When the TiS2(0001)/hexagonal CdSe(0001)A interface is calculated with r2SCAN+rVV10, the work of separation is 0.363 J/m², the shortest distance across is 2.92 Å and the interface dipole is 0.236 eV. We ran r2SCAN+rVV10 on P4/nmm SnO(001) on P63/mmc MoS2(0001) and found that its work of separation is 0.288 J/m², its shortest distance across is 3.74 Å and its interface dipole is -0.332 eV.